DFT results

## CuAl6 in C2/m, #12
PBE results
minimum nearest-neighbour distance: 2.754 Å